Calculated properties

compound	symmetry	case	method	remark	result
the reaction SiH2N(C(CH3)(NCH3))(CH3)* → SiHN(C(CH3)(NCH3))(CH3)* + H* on Si-terminated NiSi2(111)	-	-	harmonic transition-state theory on rev-vdW-DF2	this method missed its lab check on barriers	log₁₀ of the forward rate constant kf (s⁻¹) at 200 °C 7.4; log₁₀ of the forward rate constant kf (s⁻¹) at 300 °C 8.3; log₁₀ of the forward rate constant kf (s⁻¹) at 400 °C 9.0; log10 of the reverse rate constant in s⁻¹ at 300 °C, per site at unit coverages 8.2
diamond (C)	-	substitutional Mg impurity (Mg_{C}), charge 0, spin 1, about C3v symmetry, nucleus: C with 4 C at 1.54 to 1.56 Å, 2.53 Å from the atom with the most spin, mean of 3 alike	r2SCAN on HSE06 geometries	-	N↑ − N↓ in the atom's Voronoi cell 0.011 electrons
zinc-blende Si₀.₅Ge₀.₅	-	B–H defect pair (B_{Ge}–Hᵢ), an ordered alloy, charge -1, spin 1/2, about C3v symmetry, nucleus: Si with 4 Ge at 2.40 Å, 8.09 Å from the atom with the most spin, mean of 3 alike	DD-PBE0 on HSE06 geometries	this charge is never the stable one; probably depends on the cell's size	N↑ − N↓ in the atom's Voronoi cell 0.011 electrons
fcc Cu(111) / 1 atomic plane of hcp Ti(0001) / fcc Cu(111) junction	-	stack listed bottom to top, 4:3:4 surface unit cells, maximum strain 0.4%, twist between close-packed rows of successive crystals 30° then 30°, leads twinned	r²SCAN	this method missed its lab check; an idealized interface; a layer is distorted or partly rebuilt	work of adhesion (between the lower Cu and the Ti) 3.32 J/m²; thermodynamic work of adhesion, Ti/upper Cu interface 3.68 J/m2
two-atom system of uncharged Si and Rh in free space	-	lowest-energy state found, with respect to the isolated atoms	scalar-relativistic ωB97M-V	not checked against measurements	interaction potential at an internuclear distance of 1.8 Å -3.119 eV; interaction potential at an internuclear distance of 2 Å -3.905 eV
TiF₄(ads) → TiF₃(ads) + F(ads) on Al-terminated γ-TiAl(110)	-	-	optB88-vdW//rev-vdW-DF2	the same calculation in rev-vdW-DF2 missed its lab check	barrier height from the adsorbed reactant to the transition state 1.08 eV; transition-state level on the energy profile, with the gas-phase reactant as zero -1.58 eV
CH₂(ads) on the mixed Si–Ti termination of C54-TiSi₂(131) (unit cell edges a < b < c)	-	-	rev-vdW-DF2	this method missed its lab check	formation energy relative to CH₄(g) and H₂(g) 0.39 eV
α-ThSi2-type LaSi2	I41/amd	-	RPBE	not checked against measurements	spin-summed Fermi surface area 22.7 Å⁻²; average Fermi velocity 6.65 ×10⁵ m/s; Fermi-level DOS per atom 0.533 states/(eV atom)